Computed values

[r²SCAN] BaZrO3 [Pm-3m], (110) surface, cubic perovskite structure, 17.8 Å slab, relaxed in the 1×1 cell, a cut that shares one atomic plane's atoms between the two sides, with O outermost on both sides, for the outermost O atom: atomic displacement along the outward surface normal from the bulk-truncated position = -0.46 Å, lateral atomic relaxation from the bulk-truncated position = 0.29 Å, partial charge from Bader analysis = -1.32 e, minimum O-Zr distance = 1.92 Å
[r²SCAN] amorphous InGaO_x (In/Ga = 2/1), O atom (bonded to 2 In and 1 Ga; 3.34 Å from the defect) at an O vacancy (charge +2; the missing O was bonded to 2 In and 1 Ga; nearest metals In at 2.2 Å, In at 2.2 Å, Ga at 2.9 Å, In at 3.1 Å and Ga at 3.2 Å) (remark: not checked against measurements; a learned potential made the glass; without the cell's charged background, about 0.2 eV higher per unit of positive charge; with the core hole its sign may differ): initial-state O 1s core-level binding energy shift relative to the O average in the defect-free film = -0.55 eV, O 1s binding energy shift without final-state effects, relative to the same atom in the absence of the defect = -0.04 eV
[HISS] Si on C's site near the interface of nitrided SiO2 on the polar faces of 4H-SiC, 6.4 Å into the 4H-SiC from interface 1, the Si face, (0001), of 4H-SiC against nitrided SiO2, at a site bonded to 4 Si (remark: one site in one model; the same calculation in HSE06 missed its lab check): U_eff (q = +1) = 0.57 eV
[PBEsol + harmonic transition-state theory on rescaled r²SCAN geometries and vibrations] cobalt disilicide (CoSi2) [Fm-3m, no. 225], diffusion of interstitial helium, on the way He takes a site of Co and pushes that atom out, under 1 bar of He, as if the solution stayed dilute and no compound formed (remark: not checked against measurements; one saddle of the network is mostly a move of host atoms, with an assumed prefactor): base-10 logarithm of the permeability in atoms per meter per second at 100 °C = -42.1, base-10 logarithm of the permeability in atoms per meter per second at 400 °C = -16.1, base-10 logarithm of the permeability in atoms per meter per second at 800 °C = -4.0
[r²SCAN] hafnium nitride (HfN) [Fm-3m, no. 225], freestanding 2.25-nm-thick (100)-oriented thin film, 10 atomic layers, 300 K, current along [001] (remark: not checked against measurements): ballistic conductance per unit width G/W = 27.2 G₀/nm, area-specific ballistic conductance G_bal/A = 0.936 ×10¹⁵ S/m², ballistic conductance per unit area relative to bulk = 0.874, relative conductivity σ/σ_bulk (constant-τ approximation, same τ for both) = 0.781
[DD-r²SCAN] gallium nitride (GaN), S(N)-F(N) associate, net spin 1 μB at charge +2 and 0 μB at charge +1 (remark: one charge is never the lowest (negative U); the pair isn't bound at some charges; such values missed their lab check): E_rel (q = +2, from the q = +1 geometry) = 1.05 eV, S (q = +2, from the q = +1 geometry) = 44, effective mode energy in charge state +2, one-dimensional +2/+1 configuration coordinate = 22 meV, E_rel (q = +1, from the q = +2 geometry) = 1.14 eV, S (q = +1, from the q = +2 geometry) = 35, effective mode energy in charge state +1, one-dimensional +2/+1 configuration coordinate = 30 meV
[r²SCAN+rVV10 on rev-vdW-DF2 geometries] bare rutile SnO2(110), ordered monolayer of the phosphonic acid C10H6F17O3P (R-PO(OH)2 → RPO3H* + H*, R = 1H,1H,2H,2H-perfluorodecyl, H* on a surface anion) (remark: this kind of calculation missed its lab check; sensitive to the slab's thickness; at one density or more, a proton has passed between the heads, so the equation gives their average form; at one density or more, protons moved, so the layer isn't quite the equation's product): molecular areal density of lowest energy per molecule (candidates 1.86, 2.33 and 3.11) = 1.86 molecules/nm²
[HSE06 on r²SCAN geometries] a-In–Ga–Zn–O with cation ratio In:Ga:Zn = 2:3:1, O atom (bonded to 2 In and 1 Ga; 3.92 Å from the defect) at interstitial H (charge -1; as H on metal; nearest metals In at 1.9 Å, In at 2.0 Å, Ga at 2.7 Å, In at 3.1 Å and Zn at 3.2 Å) (remark: such values missed their lab check; a learned potential made the glass; usually not the lowest form at this charge; includes a lasting rearrangement of the glass): ¹⁷O QCC (C_Q) = 5.14 MHz
[r²SCAN+rVV10] cadmium atom replacing tungsten in a free-standing 2H-WS2 monolayer (remark: such values missed their lab check): (+/0) defect level above the top of the valence band = 0.13 eV, (+/0) defect level below the bottom of the conduction band = 1.85 eV, defect level ε(+1/0) with respect to the vacuum level = -5.82 eV, (0/-) defect level above the top of the valence band = 1.17 eV, (0/-) defect level below the bottom of the conduction band = 0.81 eV, defect level ε(0/-1) with respect to the vacuum level = -4.79 eV
[HSE06-D3(BJ)//r²SCAN+rVV10] hydroxylated anatase TiO2(001), with 4.7 terminal OH per nm², reaction O-H* + TiBr4 → O-TiBr3* + HBr (first ligand exchange), 1.28 nm² cell (remark: r2SCAN+rVV10 missed its lab check on barriers; a lower path may exist; other bonds change too): Ea from the adsorbed state = 1.13 eV, effective energy barrier including the desorption step (largest climb from any state to any later state) = 1.13 eV
[HSE06 ΔSCF] HfO2 on InGaZn4O7 (both amorphous), Ga atom (bonded to 3 O at 1.84 to 1.97 Å; 1.5 Å from the defect's centre; 3.8 Å into the amorphous InGaZn4O7 from the interface) at an O vacancy (charge 0; 2.7 Å into the amorphous InGaZn4O7 from the interface) in a stack (remark: atoms' shifts narrowly missed their lab check; one small model of the interface): Ga 2p BE shift vs. the same atom without the defect = -0.35 eV
[r²SCAN] Al_Si substitutional defect at the (111) twin boundary in MnP-type NiSi, substituting for Si 1.6 Å from the boundary plane, one solute atom per 1.14 nm² (remark: not checked against measurements): energy change on moving the solute from a substitutional site in bulk NiSi to the segregation site = 0.22 eV
[r²SCAN] oxygen-doped wurtzite AlN (6.25% of the anion sites) with 2.08% compensating cation vacancies, (0001) film at -2% biaxial strain, Al47N45O3 cell, uniform polarization reversal through the layered hexagonal structure (remark: not checked against measurements): polarization reversal barrier = 568.3 meV per formula unit, energy difference between the reversed and initial states at fixed dopant positions = 0.0 meV per formula unit
[PBEsol on r²SCAN geometries] rhodium silicide (RhSi) [Pnma, no. 62], lanthanum diffusing by the vacancy mechanism, on Si's site, paired with a vacancy of Si, axes b < a < c (remark: not checked against measurements; may not be converged with the cell's size; the host rearranges differently round the pair and the lone vacancy): binding energy of the solute–vacancy pair (positive values mean binding) = 2.02 eV
[r²SCAN] N on O's site near the interface of amorphous Al2O3 on amorphous InGaZnO4, 2.7 Å into the amorphous InGaZnO4 from interface 2, at a site bonded to 1 Ga + 2 In + 1 Zn, Fermi level at the VBM of amorphous InGaZnO4, against N2 molecules and O2 molecules (remark: one site in one model; the defect moves or rebonds away from this site; not converged with the cell's size; an unsure charge correction; not checked against measurements): ΔEf, charge state +5 = -1.09 eV, ΔEf, charge state +4 = -0.60 eV
[HSE06] magnesium oxide (MgO), Mn(Mg), net spin 4 μB at charge +1 and 5 μB at charge 0 (remark: such energies were too low in their lab check): vertical photoluminescence energy for electron capture at charge +1 = 2.07 eV, Franck-Condon photoionization energy for electron release from charge 0 = 5.48 eV, Eem^vert (h⁺ capture, initial q = 0) = 1.06 eV, vertical photoionization energy for hole emission from charge state +1 = 4.47 eV
[r²SCAN] S segregant at the Σ3 (112)[1-10] STGB in bcc W, one solute atom per 0.74 nm² (remark: only its sign was checked against measurements): change in ideal work of separation per segregant atom, Rice-Wang thermodynamic model, segregant at its most favourable site on either fracture surface (negative if embrittling) = -4.89 eV, change in work of separation per area, solute in the most favourable surface site on either side of the fracture = -1.06 J m-2
[rev-vdW-DF2] solid Fe(C8H15N2O)2 (C8H15N2O has SMILES CC([O-])=C(C)N=NC(C)(C)C), molecular crystal, space group P21, 6 formula units per primitive cell: average Fe–O bond length = 1.907 Å, average Fe–N bond length = 1.965 Å, intermolecular d_min(H···H) = 2.05 Å, smallest intermolecular N–H separation = 2.64 Å, smallest intermolecular C–H separation = 2.76 Å, smallest intermolecular Fe–C separation = 3.68 Å
[LAK on r²SCAN geometries] amorphous InGaO_x (In/Ga = 1/2), Ga atom (bonded to 5 O; to 4 O without the defect; 3.08 Å from the defect) at an O vacancy (charge +2; the missing O was bonded to 2 Ga; nearest metals Ga at 1.9 Å, Ga at 2.7 Å, Ga at 2.8 Å, In at 2.8 Å and Ga at 3.1 Å) (remark: such values missed their lab check; a learned potential made the glass): ⁷¹Ga quadrupole coupling constant (C_Q) = -9.5 MHz
[r²SCAN+rVV10 + transition-state theory with a kT/h prefactor] SiO2 on Si0.75Ge0.25(110) strained to Si, Si dangling bond (backed by three Si, a centre of the Pb family) near the interface, 0.7 Å into the Si0.75Ge0.25 from interface 2, total charge 0, reaction: Si-H + H′2 → Si-H′ + HH′ (remark: one path at one site in one model; the same calculation in HSE06 missed its lab check): log₁₀ of the forward reaction rate (s⁻¹) including zero-point energy at 125 °C = -16.7, log₁₀ of the forward reaction rate (s⁻¹) including zero-point energy at 400 °C = -4.3, log10(k_rev/s⁻¹) with zero-point energy correction at 125 °C = -16.6, log10(k_rev/s⁻¹) with zero-point energy correction at 400 °C = -4.3
[HSE06 on r²SCAN geometries] a-In–Ga–Zn–O with cation ratio In:Ga:Zn = 3:2:1, Ga atom (bonded to 4 O; to 5 O without the defect; 2.40 Å from the defect) at an O vacancy (charge +2; the missing O was bonded to 1 In and 2 Ga; nearest metals In at 2.2 Å, Ga at 2.4 Å, Ga at 3.2 Å, In at 3.7 Å and Ga at 3.8 Å) (remark: such values missed their lab check; a learned potential made the glass): ⁷¹Ga quadrupole coupling constant (C_Q) = 23.4 MHz
[r²SCAN with HSE06 band edges] ordered Sc0.125Al0.875N [Cm, no. 8], Gd(Sc), an ordered alloy, with the pure elements as reservoirs (remark: the guest's 4f shell is frozen; not checked against measurements): ΔHf (EF = E_VBM + Eg/2) = 2.00 eV, stable charge state q at midgap EF = 0.00 e
[RPBE//rev-vdW-DF2] the reaction SiH3Cl* → SiH2Cl* + H* on Si-terminated PtSi(011) (axes b < a < c) precovered with 6.3 Cl per nm², 1.58 nm² cell (remark: the surface itself rearranges): reverse activation energy relative to the separately adsorbed products = 0.80 eV
[r²SCAN on r²SCAN+rVV10 geometries] non-crystalline SiOCN with 11 atom % H (represented by Si40O40N18C10H14), reaction Si-N + CH3OH → Si-OCH3 + H-N of one molecule with one Si-N bond, at one 1.74 Å bond picked as typical, with the attacked Si bonded to 2 O and 2 N, and the leaving N to 3 Si at angles of 107° and 124° to the bond (remark: not checked against measurements; the glass is a bond-switching model): energy of the unreacted molecule adjacent to the bond vs. the isolated molecule and guest-free glass = -0.41 eV
[LAK on r²SCAN geometries] amorphous InZnO_x (In/Zn = 1/3), O atom (bonded to 1 In and 3 Zn; 2.60 Å from the defect) at an O vacancy holding one H (charge -1; as H on metal; the missing O was bonded to 1 In and 3 Zn; nearest metals In at 1.5 Å, Zn at 1.8 Å, Zn at 1.9 Å, Zn at 2.2 Å and In at 3.3 Å) (remark: such values missed their lab check; a learned potential made the glass; it may ionize in a larger cell; metals trap two of the electrons, and in HSE06 such forms are almost never as stable as charge +1): ¹⁷O QCC (C_Q) = -1.88 MHz
[r²SCAN] Re [P63/mmc], interstitial F, most stable site, F next to 4 Re: F LVM energy (lowest of 3 modes, fixed host) = 60 meV, intermediate ħω of the three localized F modes in a rigid host lattice = 60 meV, vibrational quantum hν of F in a rigid host (stiffest of three modes) = 79 meV
[finite-field PBEsol] a-InGaZnO4 (6.9 OH/nm²), those unreacted O-H bonds that were held in place (7 per cell) around the step O-AlMe(OiPr)* + H2O → O-Al(OH)(OiPr)* + CH4 (earlier: AlMe2(OiPr) monomer binds at O-H and loses Me as CH4), 1.2 nm² cell (remark: not checked against measurements; one small patch, and a learned potential made the glass; each bond is taken as a local mode): sum of the infrared intensities of their stretching vibrations before the step, for light polarized along the surface normal = 52 km/mol
[PBEsol (partly with r²SCAN force constants) + T-matrix and Boltzmann transport] germanium (Ge), Ta(Ge), charge +1, Ta relaxed off the site, like an interstitial beside a vacancy, no free-carrier scattering, 1e20 defects/cm³ (remark: the same calculation in r2SCAN missed its lab check on dopants that give free carriers; from a small supercell, whose images affect the defect strongly; the host's gap nearly or wholly closes in this functional; the force constants are rough; sensitive to a small gap between the defect's levels): average phonon-defect relaxation rate 1/τ at 0.5 THz, mass mismatch only = 0.034 ns⁻¹, average phonon-defect relaxation rate 1/τ at 1 THz, mass mismatch only = 0.86 ns⁻¹, average phonon-defect relaxation rate 1/τ at 1.5 THz, mass mismatch only = 21 ns⁻¹, average phonon-defect relaxation rate 1/τ at 2 THz, mass mismatch only = 39 ns⁻¹, average phonon-defect relaxation rate 1/τ at 3 THz, mass mismatch only = 19 ns⁻¹, average phonon-defect relaxation rate 1/τ at 4 THz, mass mismatch only = 13 ns⁻¹
[r²SCAN] interstitial H in amorphous In-Ga-Sn oxide (In:Ga:Sn = 4:1:1), 155-atom sample no. 3, Fermi level at the conduction band minimum, against ½H2 (remark: a learned potential made the glass; the activation energy is too high, to judge by measurements on In-Ga-Zn oxides; the highest saddle's energy is only estimated): sum of the lowest formation energy and the long-range migration barrier, charge +1 = -0.28 eV
[r²SCAN+rVV10 on rescaled rev-vdW-DF2 geometries] substitutional In at the Ti site 3.1 Å below the Si/Ti-terminated TiSi(210) surface, axes b < c < a (remark: the same calculation in rev-vdW-DF2 missed its lab check on pure metals): ΔE for host + InH3(g) → host with In in place of one Ti + 3/2 H2(g) + Ti(s) = 1.68 eV, segregation energy ΔE_seg referenced to a like site 5.1 Å beneath the surface (negative values favour this site) = -0.48 eV
[HSE06] beta-gallium oxide, Va(Ga)-Zr(Ga) associate, on the Ga site with 4 O neighbours at a mean 1.84 Å and the Ga site with 6 O neighbours at a mean 2.00 Å, net spin 1 μB at charge -1 and 0 μB at charge -2, in a metastable form at charge -1 and -2 (remark: one charge is never the lowest (negative U); the host also self-traps holes; such barriers missed their lab check, and real ones can be far lower): activation barrier for capture of a hole at charge -2, Marcus model = 0.14 eV
[r²SCAN+rVV10] bare α-Al2O3(0001), C atom (bonded to 2 H, N and C; 3.3 Å above the adsorbate-free surface's top heavy atom; one of 2 alike) of intact adsorbed Ta(NtBu)(NEt2)3, coverage 0.73 per nm² (remark: partly dissociated, with a bond stretched by over 18%): smallest bonded C–H distance = 1.09 Å, longest C–H bond length = 1.10 Å, bonded C–N distance = 1.48 Å, interatomic distance between bonded C atoms = 1.53 Å